First-principles data

Within DFT (PBEsol), a (100)-oriented C38-type manganese aluminum germanide surface (film thickness 5.8 Å) is found to have a mean distance to the closest neighbouring atom of 2.483 Å, a height difference between the highest and lowest nuclei in the film of 4.143 Å and a shortest interatomic contact of 2.438 Å. An I_Te center in trigonal tellurium (sublattice concentration 1/27) was studied in r²SCAN+D3(BJ) (remark: doubtful: it includes the strain energy of another functional's geometry), where its substitution energy E_sub equals 0.17 eV. a (110)-oriented cubic indium nitride surface (film thickness 14.1 Å) was studied in PET-MAD-S 1.6+D3(BJ) (machine-learned potential), where its E_surf equals 1.70 J/m2. corundum-type indium oxide was studied in DFT (PBEsol), where its heat of formation equals -1.62 eV per atom. Measurements on In2O3 (R-3c) find a formation enthalpy of -925.92 kJ/mol (α, 298 K).